Computed values

According to r2SCAN, an O atom (bonded to 2 In and 1 Zn at 1.89 to 2.06 Å) (the higher in coupling of 2 such) in a-InGaZnO4 (cooling rate 3 K/ps) (defect-free, melt-quenched sample 3) (remark: such values missed their lab check; a learned potential made the glass) has a quadrupole coupling C_Q of ¹⁷O of 5.61 MHz and a field-gradient asymmetry η of 0.52.